Simulation summary

At the DFT-PBE level, the (100) surface of PdNiGe2 in Pmn21 (3.5 Å film) shows a density of electronic states g(E) within roughly 0.2 eV on either side of the Fermi level of 0.576 states/eV per atom.
At the PBE+rVV10L level, a (100) film of KMgBi (about 7 Å thick (on the ordered crystal's own axes), with Hg for the outermost K) shows a density of electronic states g(E) within roughly 0.2 eV on either side of the Fermi level of 0.693 states/eV per atom.